{"formula": "B3Ca4DyO10", "sg": "Cm", "xc": "r2SCAN meta-GGA", "elastic stiffness constant C44 [GPa]": 28.2, "elastic stiffness constant C55 [GPa]": 47.0, "elastic stiffness constant C66 [GPa]": 55.7, "elastic stiffness constant C15 [GPa]": 5.4, "elastic stiffness constant C25 [GPa]": 0.7, "elastic stiffness constant C35 [GPa]": 4.5}
{"formula": "MgNbO6Ta", "sg": "P21212", "xc": "r2SCAN meta-GGA", "elastic stiffness constant C11 [GPa]": 285, "elastic stiffness constant C12 [GPa]": 120, "elastic stiffness constant C13 [GPa]": 85.8, "elastic stiffness constant C22 [GPa]": 239, "elastic stiffness constant C23 [GPa]": 111, "elastic stiffness constant C33 [GPa]": 227}
{"formula": "K6MgO4", "sg": "P63mc", "xc": "r2SCAN meta-GGA", "elastic stiffness constant C11 [GPa]": 63.5, "elastic stiffness constant C12 [GPa]": 27.1, "elastic stiffness constant C13 [GPa]": 25.3, "elastic stiffness constant C33 [GPa]": 70.1, "elastic stiffness constant C44 [GPa]": 21.9}
{"formula": "AlInS4Zn", "sg": "I-4", "xc": "r2SCAN meta-GGA", "elastic stiffness constant C11 [GPa]": 67.3, "elastic stiffness constant C12 [GPa]": 41.4, "elastic stiffness constant C13 [GPa]": 32.6, "elastic stiffness constant C33 [GPa]": 64.2, "elastic stiffness constant C44 [GPa]": 34.3, "elastic stiffness constant C66 [GPa]": 44.0}